{"compound": "near-interface Ga vacancy, SiO₂ on (1-100) GaN", "system": "6.3 Å from interface 1 on the GaN side, site with 4 N neighbors", "method": "TASK", "remark": "one site in one model; the defect moves or rebonds away from this site; a broken-symmetry spin state; the same calculation in HSE06 missed its lab check", "effective correlation energy U (charge +2) [eV]": -1.34, "effective correlation energy U (charge +1) [eV]": 0.58}
{"compound": "C on Si's site near the interface of nitrided SiO2 on the polar faces of 4H-SiC", "system": "1.9 Å into the amorphous SiO2 from interface 2, the C face, (000-1), of 4H-SiC against nitrided SiO2, at a site bonded to 4 O", "method": "TASK", "remark": "one site in one model; includes a wider rearrangement of the stack; its rebonding leaves an atom further out short of a bond; involves a charge that breaks a bond of the interface's own; not converged with the cell's size; the same calculation in HSE06 missed its lab check", "effective correlation energy U (charge 0) [eV]": 0.81, "effective correlation energy U (charge -1) [eV]": 0.76}
{"compound": "Al-on-Si substitution near the Si₃N₄/polar Al₀.₂₅Ga₀.₇₅N interfaces", "system": "amorphous Si₃N₄ on Al₀.₂₅Ga₀.₇₅N(0001) (metal polarity), interface 1, 2.6 Å into the Si₃N₄, N coordination 4", "method": "TASK", "remark": "one site in one model; involves a charge at which the stack's own anions bond to each other; the defect moves or rebonds away from this site; not converged with the cell's size; the same calculation in HSE06 missed its lab check", "effective correlation energy U (charge +1) [eV]": -0.27, "effective correlation energy U (charge 0) [eV]": 0.12}
{"compound": "a-ZrO₂/a-SiO₂ interface with a nearby oxygen vacancy", "system": "1.3 Å deep in the a-ZrO₂ layer measured from interface 2, bonded to 3 Zr", "method": "DFT-r2SCAN", "remark": "one site in one model; the defect moves or rebonds away from this site; a nearby site is lower; a lower state of another sort isn't counted; a lower structure may be missing; the same calculation in HSE06 missed its lab check", "effective correlation energy U (charge +1) [eV]": 0.14}
{"compound": "N_O defect near the interface between amorphous Al₂O₃ and the amorphous InGa₃Zn₂O₈ beneath it", "system": "interface 1, depth 2.5 Å into a-InGa₃Zn₂O₈, CN(Ga) = 2, CN(Zn) = 2", "method": "DFT-HSE06", "remark": "one site in one model; includes a wider rearrangement of the stack; not converged with the cell's size; an unsure charge correction; this method missed its lab check", "effective correlation energy U (charge +4) [eV]": -0.42, "effective correlation energy U (charge +3) [eV]": -0.40, "effective correlation energy U (charge +2) [eV]": 0.49, "effective correlation energy U (charge +1) [eV]": -0.47}
{"compound": "interstitial O near the interface of amorphous SiO2 on amorphous InGaZnO4 (model 2)", "system": "4.0 Å into the amorphous InGaZnO4 from interface 2, bonded to 2 In + 1 Zn at charge +2, bonded to 2 In + 1 Zn at charge -2", "method": "TASK", "remark": "one site in one model; the defect moves or rebonds away from this site; not converged with the cell's size; its depth differs with its charge; the same calculation in HSE06 missed its lab check", "effective correlation energy U (charge 0) [eV]": 1.14, "effective correlation energy U (charge -1) [eV]": -1.00}
{"compound": "near-interfacial O_i defect in an a-HfO₂/a-In₂O₃ stack", "system": "1.1 Å into the amorphous In2O3 from interface 2, bonded to 2 In + 1 O at charge +2, bonded to 1 Hf + 3 In at charge -2", "method": "DFT-HSE06", "remark": "one site in one model; includes a wider rearrangement of the stack; the defect moves or rebonds away from this site; not converged with the cell's size; its depth differs with its charge; this method missed its lab check", "effective correlation energy U (charge +1) [eV]": -1.73, "effective correlation energy U (charge 0) [eV]": 1.72}
{"compound": "near-interfacial O_i defect in an a-HfO₂/a-Al₂O₃ stack", "system": "at a depth of 5.8 Å in amorphous HfO₂ from interface 1, bonded to 3 Hf + 1 O for q = +2 and to 4 Hf for q = -2", "method": "DFT-HSE06", "remark": "one site in one model; this method missed its lab check", "effective correlation energy U (charge +1) [eV]": -0.38}
{"compound": "interstitial H atom near the interface of a SiO₂ layer on Si(110)", "system": "bonded to 1 Si (charge +1) or 1 Si (charge -1), 0.3 Å into Si from interface 1", "method": "DFT-HSE06", "remark": "one site in one model; its rebonding leaves an atom further out short of a bond; this method missed its lab check", "effective correlation energy U (charge 0) [eV]": -0.71}
{"compound": "near-interfacial O_i defect in an a-Al₂O₃/a-InGaZnO₄ stack", "system": "position 6.0 Å into a-InGaZnO₄ from interface 2, 2 O nearest neighbours at charge +2, 1 Ga + 3 In + 1 Zn nearest neighbours at charge -2", "method": "TASK", "remark": "one site in one model; the defect moves or rebonds away from this site; not converged with the cell's size; the same calculation in HSE06 missed its lab check", "effective correlation energy U (charge 0) [eV]": 1.02}
{"compound": "O interstitial in low-density amorphous InGaZnO₄ (5.53 g/cm³)", "system": "site hosting a peroxide anion at net defect charge 0, cation–O distances 1.94 Å (Ga) and 2.19 Å (In) for one atom, 2.02 Å (Ga) and 2.14 Å (In) for the other", "method": "DFT-HSE06", "remark": "a learned potential made the glass; not checked against measurements, and a related check on crystals missed; a single hole may be bound too weakly; one site in one model", "effective correlation energy U [eV]": -1.07}
{"compound": "nitrogen vacancy near the Al₂SiO₅/GaN(0001) interface", "system": "3.5 Å into the GaN from interface 2 (N-face (000-1) GaN against Al₂SiO₅), site bonded to 4 Ga", "method": "TASK", "remark": "one site in one model; the same calculation in HSE06 missed its lab check", "effective correlation energy U (charge 0) [eV]": -0.30}
{"compound": "Ga replacing As near the interface between pseudomorphic In₀.₅Ga₀.₅As and the InP(001) substrate", "system": "d_int = 3.8 Å in In₀.₅Ga₀.₅As (interface #1), 1NN shell: 2 Ga, 2 In", "method": "TASK", "remark": "one site in one model; the same calculation in HSE06 missed its lab check", "effective correlation energy U (charge +1) [eV]": 0.25, "effective correlation energy U (charge 0) [eV]": 0.51, "effective correlation energy U (charge -1) [eV]": 0.40}
{"compound": "As vacancy near the Al₂O₃/GaAs(001) interface with As termination", "system": "3.6 Å into the GaAs from interface 1, the upper As-terminated (001) face of GaAs against Al2O3, at a site bonded to 4 Ga", "method": "DFT-HSE06", "remark": "one site in one model; includes a wider rearrangement of the stack; the defect moves or rebonds away from this site; this method missed its lab check", "effective correlation energy U (charge +2) [eV]": -0.75, "effective correlation energy U (charge +1) [eV]": 1.26}
{"compound": "interstitial O near the interface of Al2O3 on cation-terminated In0.5Ga0.5As(001)", "system": "0.8 Å into the In0.5Ga0.5As from interface 2, the lower cation-terminated (001) face of In0.5Ga0.5As against Al2O3, bonded to 1 As + 1 In at charge 0, bonded to 1 Ga + 2 In at charge -2", "method": "DFT-HSE06", "remark": "one site in one model; this method missed its lab check", "effective correlation energy U (charge -1) [eV]": -1.92}
{"compound": "near-interfacial O_i defect in an a-HfO₂/a-InGaZn₄O₇ stack", "system": "0.5 Å into the amorphous InGaZn4O7 from interface 1, bonded to 1 Ga + 1 In + 2 Zn at charge 0, bonded to 1 Ga + 1 In + 2 Zn at charge -2", "method": "DFT-HSE06", "remark": "one site in one model; includes a wider rearrangement of the stack; the defect moves or rebonds away from this site; this method missed its lab check", "effective correlation energy U (charge -1) [eV]": -0.56}